DFT results

MgZnAl4O8 in F-43m
functional: PBEsol
crystallographic density Dx: 4.067 g/cm^3
mean nearest-neighbor separation: 1.923 angstrom
a: 8.102 angstrom
avg. NN distance at the Zn site (4 neighbors): 1.951 angstrom

TiMoN2 in P6_3/mmc
functional: PBE
a: 2.861 angstrom
c: 11.18 angstrom
crystallographic density Dx: 7.200 g/cm^3
mean nearest-neighbor separation: 2.155 angstrom

RbK2Fe2F7 in I4/mmm
functional: r²SCAN
largest atomic spin magnetic moment: 3.670 Bohr magnetons

Al4P3As in R3m, under uniaxial strain of -3% in the [1-100] direction, other dimensions fixed
functional: r2SCAN+D3(BJ)
theoretical electronic band gap: 1.3 eV